Compound & Method & Remark & Result \\
\hline
non-crystalline In$_2$O$_3$-SnO$_2$-Al$_2$O$_3$ (30.1 mol% In$_2$O$_3$ and 16.9 mol% Al$_2$O$_3$, balance SnO$_2$) & DFT (r2SCAN) & a learned potential made the glass & static dielectric constant 14.5 \\
non-crystalline ZrO$_2$-SiO$_2$-Ta$_2$O$_5$-Y$_2$O$_3$ (17.4 mol% SiO$_2$, 5.4 mol% Ta$_2$O$_5$ and 3.3 mol% Y$_2$O$_3$, balance ZrO$_2$) & r2SCAN with HSE06's shift & a learned potential made the glass & computed Tauc gap 5.07 eV; refractive index at 633 nm 2.071 \\
amorphous Si85Al9Sr6 oxide & r2SCAN+rVV10 & a learned potential made the glass & density 2.440 g/cm³; Young's modulus 70.0 GPa; mean coordination of the cations 4.20; mean bond length 1.743 Å; formation energy -3.00 eV/atom \\
amorphous Ge6S50Te44 & r2SCAN with HSE06's shift & a learned potential made the glass & refractive index at 1550 nm 3.546 \\
non-crystalline Hf$_{0.67}$Ti$_{0.33}$O$_2$ & r2SCAN with HSE06's shift & a learned potential made the glass & computed Tauc gap 4.28 eV; refractive index at 633 nm 2.188 \\
non-crystalline HfO$_2$-Al$_2$O$_3$-MgO-TiO$_2$ (21.2 mol% MgO, 17.6 mol% Al$_2$O$_3$ and 15.3 mol% TiO$_2$, balance HfO$_2$) & DFT (r2SCAN) & a learned potential made the glass & static dielectric constant 17.5 \\
non-crystalline Al$_2$O$_3$-SiO$_2$-HfO$_2$ (37.6 mol% SiO$_2$ and 12 mol% HfO$_2$, balance Al$_2$O$_3$) & DFT (r2SCAN) & a learned potential made the glass & static dielectric constant 8.13 \\
amorphous Sn34Ga28Zn26Si12 oxide & DFT (r2SCAN) & a learned potential made the glass & static dielectric constant 12.3 \\
amorphous As20Ga15Ge9Te56 & r2SCAN with HSE06's shift & a learned potential made the glass & refractive index at 1550 nm 3.945 \\
non-crystalline P$_2$O$_5$/B$_2$O$_3$-doped SiO$_2$ (9.5 mol% P$_2$O$_5$ and 8.9 mol% B$_2$O$_3$) & r2SCAN+rVV10 & a learned potential made the glass & density 2.191 g/cm³; Young's modulus 56.1 GPa; mean coordination of the cations 3.87; mean bond length 1.579 Å; formation energy -2.78 eV/atom \\
non-crystalline SiO$_x$N$_y$ (N/(N+O) = 0.27) & r2SCAN+rVV10 & a learned potential made the glass & density 2.531 g/cm³; Young's modulus 114 GPa; mean coordination of the cations 3.99; mean bond length 1.662 Å; formation energy -2.36 eV/atom \\
non-crystalline HfO$_2$-WO$_3$ (33 mol% WO$_3$, balance HfO$_2$) & DFT (r2SCAN) & a learned potential made the glass & static dielectric constant 14.7 \\
non-crystalline SnO$_2$-SiO$_2$-ZnO (26 mol% SiO$_2$ and 12 mol% ZnO, balance SnO$_2$) & DFT (r2SCAN) & a learned potential made the glass & static dielectric constant 12.0 \\
non-crystalline Si$_{0.78}$B$_{0.13}$Ca$_{0.09}$O$_x$N$_y$ (N/(N+O) = 0.71) & r2SCAN+rVV10 & a learned potential made the glass & density 2.791 g/cm³; Young's modulus 168 GPa; mean coordination of the cations 4.09; mean bond length 1.804 Å; formation energy -1.56 eV/atom \\
amorphous Zr88Y12 oxide & DFT (r2SCAN) & a learned potential made the glass & static dielectric constant 24.0 \\
non-crystalline In$_2$O$_3$-SnO$_2$-MgO (40 mol% SnO$_2$ and 11.9 mol% MgO, balance In$_2$O$_3$) & r2SCAN with HSE06's shift & a learned potential made the glass & refractive index at 633 nm 2.073 \\
amorphous Ga30Ge5S65 & r2SCAN+rVV10 & a learned potential made the glass & density 3.095 g/cm³; Young's modulus 30.1 GPa; mean bond length 2.278 Å; formation energy -0.514 eV/atom \\
non-crystalline Ge$_{13}$S$_{49}$Te$_{38}$ & DFT (r2SCAN) & a learned potential made the glass & static dielectric constant 14.1 \\
amorphous Ge19S46Te35 & r2SCAN with HSE06's shift & a learned potential made the glass & refractive index at 1550 nm 2.977 \\
non-crystalline Ge$_{18}$S$_{64}$Sb$_9$Si$_9$ & r2SCAN+D3 & a learned potential made the glass & formation energy -0.368 eV/atom \\
amorphous Ta36Y34Hf30 oxide & r2SCAN with HSE06's shift & a learned potential made the glass & computed Tauc gap 5.07 eV; refractive index at 633 nm 2.060 \\
non-crystalline As$_{32}$Ge$_{25}$Se$_{15}$Te$_{28}$ & DFT (r2SCAN) & a learned potential made the glass & static dielectric constant 18.6 \\
non-crystalline In$_{0.88}$Al$_{0.06}$Si$_{0.06}$O$_{1.53}$ & r2SCAN+rVV10 & a learned potential made the glass & density 6.447 g/cm³; Young's modulus 102 GPa; mean coordination of the cations 5.45; mean bond length 2.121 Å; formation energy -1.94 eV/atom \\
amorphous Sn52Zn33In15 oxide & r2SCAN+rVV10 & a learned potential made the glass & density 6.407 g/cm³; Young's modulus 116 GPa; mean coordination of the cations 5.44; mean bond length 2.069 Å; formation energy -1.71 eV/atom \\
non-crystalline SnO$_2$-In$_2$O$_3$-ZnO-ZrO$_2$ (20.9 mol% ZnO, 20.9 mol% ZrO$_2$ and 16.3 mol% In$_2$O$_3$, balance SnO$_2$) & r2SCAN with HSE06's shift & a learned potential made the glass & computed Tauc gap 2.84 eV; refractive index at 633 nm 2.073 \\
non-crystalline Al$_2$O$_3$-TiO$_2$-SiO$_2$-La$_2$O$_3$ (29.3 mol% Al$_2$O$_3$, 22.7 mol% SiO$_2$ and 4 mol% La$_2$O$_3$, balance TiO$_2$) & r2SCAN+rVV10 & a learned potential made the glass & density 3.532 g/cm³; Young's modulus 115 GPa; mean coordination of the cations 4.94; mean bond length 1.894 Å; formation energy -3.23 eV/atom \\
non-crystalline Hf$_{0.87}$Y$_{0.13}$O$_x$N$_y$ (N/(N+O) = 0.23) & r2SCAN+rVV10 & a learned potential made the glass & density 9.232 g/cm³; Young's modulus 158 GPa; mean coordination of the cations 6.16; mean bond length 2.152 Å; formation energy -3.27 eV/atom \\
non-crystalline ZrO$_2$-Al$_2$O$_3$ (30.7 mol% Al$_2$O$_3$, balance ZrO$_2$) & DFT (r2SCAN) & a learned potential made the glass & static dielectric constant 16.9 \\
non-crystalline Al$_2$O$_3$-SrO-SiO$_2$ (41.8 mol% Al$_2$O$_3$ and 14.2 mol% SiO$_2$, balance SrO) & r2SCAN with HSE06's shift & a learned potential made the glass & computed Tauc gap 5.45 eV; refractive index at 633 nm 1.651 \\
non-crystalline As$_{29}$Ge$_{10}$Se$_{49}$Si$_{12}$ & DFT (r2SCAN) & a learned potential made the glass & static dielectric constant 9.08 \\
amorphous Ge40S37Se23 & r2SCAN with HSE06's shift & a learned potential made the glass & refractive index at 1550 nm 2.596 \\
non-crystalline Si$_{0.87}$Al$_{0.13}$O$_x$N$_y$ (N/(N+O) = 0.44) & r2SCAN+rVV10 & a learned potential made the glass & density 2.697 g/cm³; Young's modulus 151 GPa; mean coordination of the cations 4.00; mean bond length 1.704 Å; formation energy -2.05 eV/atom \\